Compound & Symmetry & Case & Functional & Remark & Result \\
\hline
RbTlBa2Cl6 & R3 & - & HSE06 & - & enthalpy of formation -2.26 eV atom⁻¹ \\
RuSi & P4/nmm & on the lattice of PtSi & r2SCAN & - & mean distance to the closest neighbouring atom 2.361 Å; mean bond length between the Ru site and its 6 nearest neighbours 2.538 Å \\
RuCo$_{2}$Ga & Fm$\bar{3}$m & - & SOGGA & - & net spin moment 1.04 μB per atom \\
La$_{2}$Rh & Fm$\bar{3}$m & - & r2SCAN+SOC & - & density of states N(E) averaged over approximately E$_{F}$ ± 0.2 eV 0.896 states/eV per atom \\
Rh2PtCuAl4 & R-3m & - & HSE06 & - & enthalpy of formation -1.01 eV atom⁻¹ \\
Ti$_{4}$NiZn & P4/mmm & - & HSE06 & doubtful: it includes the strain energy of another functional's geometry & enthalpy of formation -0.22 eV atom⁻¹ \\
BaScPt$_{2}$Zn & I$\bar{4}$m2 & - & r2SCAN & - & density of states N(E) averaged over approximately E$_{F}$ ± 0.2 eV 0.588 states/eV per atom; orientationally averaged unscreened plasma frequency 3.372 eV; ab-plane unscreened plasma frequency 3.151 eV; intraband plasma energy for polarisation parallel to the c axis 3.775 eV; ρ$_{0λ}$ averaged over transport directions 19.89 10⁻¹⁶ Ω m²; product of resistivity and electron mean free path in the ab plane 22.05 10⁻¹⁶ Ω m² \\
alpha-VIr & Cmmm & -1.5% strain applied along the [100] axis & LDA & without LO-TO splitting & highest phonon wavenumber at q = 0 (without LO–TO splitting) 357 cm-1 \\
V$_{2}$FePd$_{5}$ & I4/mmm & - & PBEsol+DMFT & - & calculated VBM–CBM gap 0.00 eV \\
KFeO$_{3}$ & R3 & - & HSE06 & - & calculated VBM–CBM gap 2.52 eV \\
HfSnO4 & Cmmm & -4.5% biaxial strain in the (001) plane, other dimensions held & MVS & - & calculated VBM–CBM gap 4.09 eV \\
ScBiS$_{3}$ & R3c & - & HSE06 & - & unit-cell parameter a 6.828 Å; cell length c 17.81 Å; crystallographic density D$_{x}$ 4.852 g/cm³; mean distance to the closest neighbouring atom 2.592 Å; shortest Sc–neighbor distance in the first coordination shell 2.555 Å; d$_{max}$ from Sc to its first coordination shell 2.625 Å \\
hexagonal close-packed titanium & - & (10$\bar{1}$0) plane strained biaxially by -2.4% & r2SCAN & - & density of states N(E) averaged over approximately E$_{F}$ ± 0.2 eV 0.996 states/eV per atom; average electron speed at the Fermi level 3.050 10⁵ m/s; elastic strain energy 13.20 meV per atom; direction-averaged in-plane stress σ$_{ip}$ (positive for tension) -4.773 GPa \\
PbSiO3 & Pm-3m & - & PBEsol & - & calculated smallest direct gap 3.100 eV \\
TaAuAl & I4mm & - & PET-OMAD-S (machine-learned potential) & - & Voigt–Reuss–Hill shear modulus 57.41 GPa; E$_{Hill}$ 154.5 GPa; elastic constant C$_{11}$ 249.1 GPa; elastic constant C$_{12}$ 104.9 GPa; elastic constant C$_{13}$ 151.4 GPa; elastic constant C$_{33}$ 189.8 GPa \\
In$_{3}$Al$_{2}$P$_{3}$As$_{2}$ & R3m & - & PBEsol & - & CBM effective mass 0.07 m_e \\